Calculated properties

We ran MACE-MPA-0 (machine-learned potential) on O₄TaTi in P2₁/c and found that its G_Hill is 83.09 GPa and its polycrystalline Young's modulus (Hill) is 222.4 GPa.
When MoRe₂Ti in Fm3̄m ((110) biaxial strain, ε = -3%) is calculated with SCAN, the mean atomic volume is 14.3 Å3/atom.
We ran PBEsol on ordered Cd₀.₅Zn₀.₅S₀.₅Se₀.₅ in P3m1 (uniaxially strained by +3.6% along [0001], zero transverse strain) and found that its hole eff. mass (directional harmonic avg.) is 0.200 m_e, its energy relative to the unstrained structure is 10.41 meV/atom and its stress along the uniaxial loading direction (positive for tension) is 4.051 GPa.
When AgSrLaTeO6 in F-43m is calculated with PBEsol, the mean atomic volume is 14.0 Å3/atom.
When HfWO5 in Pmn21 is calculated with PBE (remark: without LO-TO splitting), the top zone-centre optical mode is 951 1/cm.
We ran r2SCAN on Cs₂FeGaS₄ in C2 and found that its total magnetic moment per atom is 0.00 μ_B/atom.
When wurtzite silicon carbide ((101̄0) biaxial strain, ε = +1.5%) is calculated with HSE06@PBE, the calculated electronic band gap is 3.09 eV. In the lab, unstrained SiC (2H, P63mc) shows a band gap of 3.2 eV.
When BrKNi₂P in I4mm is calculated with WC, the mean atomic volume is 19.1 Å3/atom.
When Ga4P3Sb in Amm2 is calculated with GFN1-xTB (tight binding), the mean atomic volume is 23.9 Å3/atom.
When BaSrTi2O6 in Amm2 (+1.5% biaxial strain in the (001) plane) is calculated with PET-OMat-S (machine-learned potential), the energy relative to the unstrained structure is 5.527 meV/atom and the mean biaxial stress (tension positive) is 4.410 GPa.
When CrF3 in R-3c (no spin) is calculated with rSCAN (remark: doubtful: it includes the strain energy of another functional's geometry), the energy referenced to the state obtained from a ferromagnetic (FM) initial guess is 2600 meV per Cr atom.
When CHfNZr in P2/m (67% unlike-species pairs, P2/m ordering) is calculated with TPSS, the near-Fermi-level density of states (DOS, window half-width ≈ 0.4 eV) is 0.236 states/eV per atom.